DFT results

* Sc3GaN4 (#221): PBE theoretical density 4.820 g/cm3, avg. NN distance rNN 2.239 Å, lattice parameter a 4.478 Å, avg. distance from Sc to its 6 NNs 2.239 Å, avg. distance from Ga to its 6 NNs 2.239 Å
* Si4Ge3C (P-43m): r2SCAN theoretical density 3.945 g/cm3, avg. NN distance rNN 2.151 Å, lattice parameter a 5.242 Å, avg. distance from Ge to its 4 NNs 2.363 Å, avg. distance from C to its 4 NNs 2.024 Å
* ScBiO2Se (#63): PBEsol theoretical density 7.290 g/cm3, avg. NN distance rNN 2.321 Å, lattice parameter a 5.338 Å, b 11.79 Å, c lattice constant 5.283 Å, avg. distance from Bi to its 4 NNs 2.329 Å
* chalcopyrite zinc germanium arsenide: PBEsol theoretical density 5.326 g/cm3, avg. NN distance rNN 2.440 Å, lattice parameter a 5.661 Å, c lattice constant 11.20 Å, avg. distance from Zn to its 4 NNs 2.437 Å [expt.: density 5.32 g/cm³ (chalcopyrite), a = 5.67 Å (chalcopyrite, X-ray diffraction)]
* Sc4AlGaN6 (Cmmm): PBEsol theoretical density 4.731 g/cm3, avg. NN distance rNN 2.122 Å, lattice parameter a 4.401 Å, b 13.07 Å, c lattice constant 4.400 Å, avg. distance from Ga to its 6 NNs 2.186 Å
* La4N3HF2 (#6): PBEsol theoretical density 6.253 g/cm3, avg. NN distance rNN 2.427 Å, lattice parameter a 6.051 Å, b 3.960 Å, c lattice constant 7.056 Å, angle between the a and c axes of the conventional cell 90.86 deg
* bismuth sulfide (Bi2S3) (#12): r2SCAN+D3(BJ) theoretical density 6.615 g/cm3, avg. NN distance rNN 2.605 Å, lattice parameter a 14.56 Å, b 3.901 Å, c lattice constant 9.109 Å, angle between the a and c axes of the conventional cell 93.83 deg [expt.: Bi2S3 (bismuthinite, stibnite type, Pnma): density 6.8081 g/cm³ (299 K, X-ray diffraction)]
* Li4Mn3FeAs4O16 (#6): PBE (remark: not the ground state) theoretical density 4.024 g/cm3, avg. NN distance rNN 1.838 Å, lattice parameter a 4.963 Å, b 6.189 Å, c lattice constant 10.80 Å, angle between the a and c axes of the conventional cell 90.03 deg
* Te3Se5 (#221): PBEsol theoretical density 6.415 g/cm3, avg. NN distance rNN 2.930 Å, lattice parameter a 5.861 Å, avg. distance from Te to its 6 NNs 2.930 Å, avg. distance from Se to its 6 NNs 2.930 Å
* AlIn5P2As3Sb (#1): r2SCAN theoretical density 5.075 g/cm3, avg. NN distance rNN 2.537 Å, lattice parameter a 6.997 Å, b 7.376 Å, c lattice constant 7.376 Å, avg. distance from Al to its 4 NNs 2.481 Å
* Pb2ZrTiO6 (I4mm): PBE (remark: doubtful) theoretical density 7.663 g/cm3, c lattice constant 8.659 Å, average nearest-neighbor distance for titanium atoms 1.803 Å, average nearest-neighbor distance for zirconium atoms 1.931 Å
* Ba3Sr (#225): PBE theoretical density 3.405 g/cm3, avg. NN distance rNN 4.293 Å, lattice parameter a 9.915 Å, avg. distance from Sr to its 8 NNs 4.293 Å, avg. distance from Ba to its 8 NNs 4.293 Å
* Zn2In3GaTe8 (C2): PBEsol theoretical density 5.814 g/cm3, avg. NN distance rNN 2.680 Å, lattice parameter a 8.541 Å, b 12.24 Å, c lattice constant 8.555 Å, angle between the a and c axes of the conventional cell 90.05 deg
* Li2Zn2SbP (P-4m2): PBEsol theoretical density 4.583 g/cm3, avg. NN distance rNN 2.543 Å, avg. distance from P to its 8 NNs 2.521 Å, avg. distance from Sb to its 8 NNs 2.676 Å
* ScInGaAlS6 (#8): PBEsol theoretical density 3.506 g/cm3, avg. NN distance rNN 2.370 Å, lattice parameter a 13.07 Å, b 3.621 Å, c lattice constant 9.825 Å, angle between the a and c axes of the conventional cell 113.9 deg
* MoW3 (Fm-3m): PBEsol theoretical density 17.20 g/cm3, avg. NN distance rNN 2.728 Å, lattice parameter a 6.300 Å, avg. distance from Mo to its 8 NNs 2.728 Å, avg. distance from W to its 8 NNs 2.728 Å
* TiSn3O8 (#21): PBE theoretical density 5.409 g/cm3, avg. NN distance rNN 2.020 Å, lattice parameter a 5.610 Å, b 10.37 Å, c lattice constant 5.614 Å, avg. distance from Sn to its 6 NNs 2.084 Å
* Sr2ZrPbO6 (#127): PBE theoretical density 6.438 g/cm3, avg. NN distance rNN 2.222 Å, lattice parameter a 5.872 Å, c lattice constant 8.524 Å, avg. distance from Pb to its 6 NNs 2.177 Å
* CsErSe3S (#39): PBEsol (remark: not the ground state) theoretical density 5.781 g/cm3, avg. NN distance rNN 2.617 Å, lattice parameter a 8.891 Å, b 8.579 Å, c lattice constant 8.574 Å, average nearest-neighbor distance for selenium atoms 2.348 Å
* Ca2Mg2HfScGe4 (Amm2): PBEsol theoretical density 5.191 g/cm3, avg. NN distance rNN 2.713 Å, lattice parameter a 4.097 Å, b 10.25 Å, c lattice constant 9.792 Å, avg. distance from Hf to its 6 NNs 2.861 Å
* La6TiVO12 (P-62m): r2SCAN theoretical density 4.619 g/cm3, avg. NN distance rNN 2.119 Å, lattice parameter a 7.270 Å, c lattice constant 8.830 Å, avg. distance from Ti to its 3 NNs 1.851 Å, avg. distance from V to its 3 NNs 1.862 Å
* ScIn2AlN4 (Pmmm): PBE theoretical density 6.372 g/cm3, avg. NN distance rNN 2.224 Å, lattice parameter a 3.189 Å, b 4.587 Å, c lattice constant 6.372 Å, avg. distance from Sc to its 6 NNs 2.322 Å
* Mg3ZnSi4N8 (#1): PBE theoretical density 3.492 g/cm3, avg. NN distance rNN 1.835 Å, lattice parameter a 5.043 Å, b 5.303 Å, c lattice constant 6.449 Å, avg. distance from Mg to its 4 NNs 2.102 Å
* cubic BaSnO3 (Pm-3m): PBE theoretical density 6.870 g/cm3, avg. NN distance rNN 2.268 Å, avg. distance from Sn to its 3 NNs 2.094 Å [expt.: density 7.24 g/cm³ (cubic, 298 K)]